CH3OH(ads) → CH3O(ads) + H(ads) on Me-amd-precovered (2.5 nm⁻²) Rh(111), 1.57 nm² cell, Me-amd: N,N'-dimethylacetamidinate; harmonic transition-state theory on RPBE//rev-vdW-DF2; decadic logarithm of the forward rate coefficient in s⁻¹ at 200 °C 0.7; decadic logarithm of the forward rate coefficient in s⁻¹ at 300 °C 2.6; decadic logarithm of the forward rate coefficient in s⁻¹ at 400 °C 3.9; log10 of the backward rate constant in site⁻¹ s⁻¹ at 300 °C and unit coverages 6.7
the reaction Mo(CH2CHCHCH2)3* → Mo(CH2CHCHCH2)2(CH2CHCHCH)* + H* on Mo(110) precovered with 11.4 H per nm², 1.75 nm² cell; harmonic transition-state theory on r2SCAN+rVV10//rev-vdW-DF2 (remark: the same calculation in rev-vdW-DF2 missed its lab check on clean surfaces' barriers; the barrier may be far too high, as the path may not begin at the reactant's lowest pose; may be too fast, as any rise to the separated fragments isn't counted); decadic logarithm of the forward rate coefficient in s⁻¹ at 200 °C 1.8; decadic logarithm of the forward rate coefficient in s⁻¹ at 300 °C 3.8; decadic logarithm of the forward rate coefficient in s⁻¹ at 400 °C 5.2; log10 of the reactive sticking coefficient at 300 °C, neglecting site blocking by the layer 0.0
Langmuir–Hinshelwood step Ir(CH2CHCH2)3* + O* → Ir(CH2CHCH2)2(CH2CCH2)* + OH* on the (211) surface of Ir precovered with 7.7 O per nm², 1.82 nm² cell; harmonic transition-state theory on optB88-vdW//rev-vdW-DF2 (remark: the same calculation in rev-vdW-DF2 missed its lab check on clean surfaces' barriers; the surface itself rearranges; the layer rearranges into a higher form than its reference, and a lower one may exist; may be too fast, as any rise to the separated fragments isn't counted); base-10 logarithm of the per-site forward rate constant in s⁻¹ at 200 °C and unit coverages -0.4; base-10 logarithm of the per-site forward rate constant in s⁻¹ at 300 °C and unit coverages 1.6; base-10 logarithm of the per-site forward rate constant in s⁻¹ at 400 °C and unit coverages 3.0
surface reaction SiH3CH3* → CH3* + SiH3* over Si-terminated C54-phase TiSi2(111) pre-covered by 5.9 I atoms per square nanometre, 1.36 nm² cell; harmonic transition-state theory on rev-vdW-DF2 (remark: this method missed its lab check on clean surfaces' barriers; the layer has a lower arrangement that the search missed; DFT didn't follow the whole path); decadic logarithm of the forward rate coefficient in s⁻¹ at 200 °C -6.3; decadic logarithm of the forward rate coefficient in s⁻¹ at 300 °C -3.5; decadic logarithm of the forward rate coefficient in s⁻¹ at 400 °C -1.6; log10 of the reactive sticking coefficient at 300 °C, neglecting site blocking by the layer -15.8
dissociation of Ru(acac)3* into Ru(acac)2* and acac* on Ru(10-15) with 10.6 preadsorbed B atoms per nm², 1.69 nm² cell, acac: acetylacetonate; harmonic transition-state theory on rev-vdW-DF2 (remark: this method missed its lab check on clean surfaces' barriers; the surface itself rearranges; the program warned about an electronic state; the search may have missed a lower arrangement of the layer; DFT didn't follow the whole path; may be too fast, as any rise to the separated fragments isn't counted); decadic logarithm of the forward rate coefficient in s⁻¹ at 200 °C 6.5; decadic logarithm of the forward rate coefficient in s⁻¹ at 300 °C 7.8; decadic logarithm of the forward rate coefficient in s⁻¹ at 400 °C 8.7
reaction Mo((CH3)3CN)2(N(CH3)2)2* → Mo(CH3C(CH2)(CH3)N)((CH3)3CN)(N(CH3)2)2* + H* on Mo/Si-terminated tetragonal MoSi2(110); harmonic transition-state theory on rev-vdW-DF2 (remark: this method missed its lab check on barriers); decadic logarithm of the forward rate coefficient in s⁻¹ at 200 °C 4.9; decadic logarithm of the forward rate coefficient in s⁻¹ at 300 °C 6.2; decadic logarithm of the forward rate coefficient in s⁻¹ at 400 °C 7.2; log10 of the backward rate constant in site⁻¹ s⁻¹ at 300 °C and unit coverages 4.8; common logarithm of the reaction probability per molecule striking the surface from the gas at 300 °C 0.0
CH3NH2* → CH2NH2* + H* on the Al-terminated NiAl(100) surface; harmonic transition-state theory on r2SCAN+rVV10//rev-vdW-DF2 (remark: the same calculation in rev-vdW-DF2 missed its lab check on barriers); decadic logarithm of the forward rate coefficient in s⁻¹ at 200 °C 0.9; decadic logarithm of the forward rate coefficient in s⁻¹ at 300 °C 2.9; decadic logarithm of the forward rate coefficient in s⁻¹ at 400 °C 4.3; log10 of the backward rate constant in site⁻¹ s⁻¹ at 300 °C and unit coverages -3.3; common logarithm of the reaction probability per molecule striking the surface from the gas at 300 °C -0.6
Al-terminated Ni2Al3(10-11): AlH2(N(CH3)2)* -> AlH(N(CH3)2)* + H*; harmonic transition-state theory on rev-vdW-DF2 (remark: this method missed its lab check on barriers); decadic logarithm of the forward rate coefficient in s⁻¹ at 200 °C 8.0; decadic logarithm of the forward rate coefficient in s⁻¹ at 300 °C 8.9; decadic logarithm of the forward rate coefficient in s⁻¹ at 400 °C 9.6; log10 of the backward rate constant in site⁻¹ s⁻¹ at 300 °C and unit coverages 9.3; common logarithm of the reaction probability per molecule striking the surface from the gas at 300 °C 0.0
SiBrI2* → SiBrI* + I* on Si-terminated HfSi(210) (b < c < a); harmonic transition-state theory on optB88-vdW//rev-vdW-DF2 (remark: the same calculation in rev-vdW-DF2 missed its lab check on barriers); decadic logarithm of the forward rate coefficient in s⁻¹ at 200 °C 12.0; decadic logarithm of the forward rate coefficient in s⁻¹ at 300 °C 12.1; decadic logarithm of the forward rate coefficient in s⁻¹ at 400 °C 12.2; log10 of the backward rate constant in site⁻¹ s⁻¹ at 300 °C and unit coverages 8.8
H–I bond cleavage in adsorbed HI, leaving H* and I*, on CoSi2(110) with mixed Co/Si termination; harmonic transition-state theory on rev-vdW-DF2 (remark: this method missed its lab check on barriers); decadic logarithm of the forward rate coefficient in s⁻¹ at 200 °C 12.0; decadic logarithm of the forward rate coefficient in s⁻¹ at 300 °C 12.1; decadic logarithm of the forward rate coefficient in s⁻¹ at 400 °C 12.2; log10 of the backward rate constant in site⁻¹ s⁻¹ at 300 °C and unit coverages 2.3; common logarithm of the reaction probability per molecule striking the surface from the gas at 300 °C 0.0
reaction Al(MeCp)Cl2* → AlCl2* + (MeCp)* on Al-terminated D023-ZrAl3(110); harmonic transition-state theory on RPBE//rev-vdW-DF2; decadic logarithm of the forward rate coefficient in s⁻¹ at 200 °C 8.6; decadic logarithm of the forward rate coefficient in s⁻¹ at 300 °C 9.4; decadic logarithm of the forward rate coefficient in s⁻¹ at 400 °C 9.9; log10 of the backward rate constant in site⁻¹ s⁻¹ at 300 °C and unit coverages 7.2; common logarithm of the reaction probability per molecule striking the surface from the gas at 300 °C -0.3
loss of one F atom from adsorbed CF3 to the Pt(111) surface, leaving CF2* and F*; harmonic transition-state theory on rev-vdW-DF2 (remark: this method missed its lab check on barriers); decadic logarithm of the forward rate coefficient in s⁻¹ at 200 °C 4.3; decadic logarithm of the forward rate coefficient in s⁻¹ at 300 °C 5.8; decadic logarithm of the forward rate coefficient in s⁻¹ at 400 °C 6.8; log10 of the backward rate constant in site⁻¹ s⁻¹ at 300 °C and unit coverages 11.2